Calculated properties

According to PBEsol on r2SCAN+rVV10 geometries, free-standing α-Al2O3 in the corundum structure (R-3c, (0001) slab, thickness = 7 cation layers) (indexed on a 4.8 × 4.8 × 13.0 Å cell, 2×2 cell, bare, doped with 1 Y for Al per 78 Å² cell, dopants in the second cation layer) (remark: the same calculation in r2SCAN+rVV10 missed its lab check) has a ΔE_seg of Y from the middle of the slab (favorable if < 0) of -0.069 eV per Y. At the a collision-limit estimate on ωB97M(2)//PBE0-D3(BJ) level, the gas-phase reaction ZnCl(NCO) → ZnCl + NCO (remark: not checked against measurements) shows a maximum possible log10 k∞ at 200 °C, k∞ in s⁻¹ of -29.0, a maximum possible log10 k∞ at 300 °C, k∞ in s⁻¹ of -20.8 and a maximum possible log10 k∞ at 400 °C, k∞ in s⁻¹ of -15.1. At the PBE0-D3(BJ)//ωB97X-D3(BJ) level, the dipolar dissociation (DD) channel e⁻ + SiHClI → Cl⁻ + [SiHI]⁺ + e⁻ (gas phase) (remark: not checked against measurements) shows a thermochemical threshold at 0 K of 8.60 eV. At the r2SCAN level, Ta segregated at the Σ7 (21-30)[0001] symmetric tilt grain boundary in hcp Ru (solute coverage of one atom per 0.61 nm²) (remark: not checked against measurements; the host has moments that may be an artifact) shows an energy change on moving the solute from a substitutional site in bulk Ru to the free-surface site where cleavage leaves it of -0.34 eV. At the HSE06-D3(BJ)//r2SCAN+rVV10 level, the etch reaction NiCl2(s) + CH3COOH(g) → NiCl(CH3COO)(g) + HCl(g) of bulk NiCl2 crystal in R-3m (remark: only r2SCAN+rVV10 has a lab check's verdict) shows a total reaction energy per atom removed of 2.73 eV. According to RPBE, a periodically ordered alloy containing 1 P_As per 4 As lattice sites in gallium(III) arsenide (GaAs) in F-43m (cell formula Ga4As3P, SG P-43m, charge 0, tensile axis [111], other σij = 0) (remark: not checked against measurements; earlier instabilities weren't tested) has an ideal tensile strength (ITS, first local maximum in true stress) of 10.2 GPa, an engineering strain at the peak of the tensile stress–strain curve of 14.1 % and a solute-induced relative change in the host's ideal strength in tension of 6.2 %. At the harmonic transition-state theory on r2SCAN+rVV10//rev-vdW-DF2 level, SiHN(CH3)2(a) → N(CH3)2(a) + SiH(a) at the Si-terminated MoSi2(112) surface, tetragonal polymorph (remark: the same calculation in rev-vdW-DF2 missed its lab check on barriers; the surface itself rearranges) shows a log10 of the forward rate coefficient in s⁻¹ at 200 °C of 12.1, a log10 of the forward rate coefficient in s⁻¹ at 300 °C of 12.3, a log10 of the forward rate coefficient in s⁻¹ at 400 °C of 12.4 and a log10 of the backward rate constant in site⁻¹ s⁻¹ at 300 °C and unit coverages of 10.8. According to r2SCAN, a Ga atom (neighbours O at 1.81, 1.83, 1.86 and 1.87 Å; nearest metal Zn at 2.82 Å; 4.49 Å from the defect) at an O vacancy (charge +1; the missing O was bonded to 4 Zn; nearest metals Zn at 1.8 Å, Zn at 2.2 Å, Zn at 2.2 Å, Zn at 2.5 Å and Zn at 3.3 Å) in amorphous Ga-Zn mixed oxide with a molar Ga-to-Zn ratio of 1:2 (remark: a learned potential made the glass; it may ionize in a larger cell; this form is never the stable one in HSE06) has a s-orbital spin population in the atom's PAW sphere of 0.005 electrons, a spin-up minus spin-down p occupancy of the atom's PAW sphere of 0.003 electrons and a net spin of d character in the atom's projector augmented-wave sphere of 0.000 electrons. According to ωB97M-V/SMD//B3LYP-D4, the aqueous cleavage of the Ge-Ge bond of GeH3-GeH3 (a cluster model of germanium) by water (extra explicit H2O: 3, medium: pure water, mechanism: direct with no adduct) (remark: this method missed its lab check; the change with temperature is unreliable; rough, as its top isn't a saddle; ωB97M-V's barriers for Ge and SiGe are far above those from measured etch rates) has an activation free energy at 80 °C (largest rise from the reactants or any earlier minimum) of 172.6 kJ/mol, a log10 of the Eyring rate constant per bond (s⁻¹) in pure water at 80 °C of -12.7, an activation free energy at 160 °C (largest rise from the reactants or any earlier minimum) of 182.7 kJ/mol and a log10 of the Eyring rate constant per bond (s⁻¹) in pure water at 160 °C of -9.1. According to PBEsol, the band of the twist of BH2 bonded to two Ge (one mode per cell) at the reacting site after the step BH3(g) + H* → BH2* + H2(g) (at a surface Ge atom next to Ge) on Si(001)-(2×1):H surface (cell covering 2.4 square nanometres) (remark: the product may have lower forms) has a band position (harmonic approximation) of 649 1/cm. According to HSE06 on r2SCAN+rVV10 geometries, anatase TiO2 with 1 Ba for Ti and 2 Ta for Ti in 16 formula units (lowest arrangement found, stress-free) (remark: the same calculation in r2SCAN+rVV10 missed its lab check; the rutile cell is partly reconstructed; the rutile cell can't hold a distortion that may lower it; these methods wrongly put other TiO2 phases below rutile) has a relative energy (rutile = 0) of -148.6 meV per formula unit. At the HSE06 level, interstitial As in rhombohedral YOF in R-3m (with the pure elements as reservoirs) (remark: a lower state may be missing; the guest may have taken a host atom's site; not checked against measurements) shows a formation energy with the Fermi level at midgap of 6.29 eV, an energetically most favorable charge state, Fermi level halfway between VBM and CBM of 3 e, a formation energy in the +3 charge state with the Fermi level at the valence band maximum of -3.66 eV and a formation energy in the -3 charge state with the Fermi level at the valence band maximum of 19.56 eV.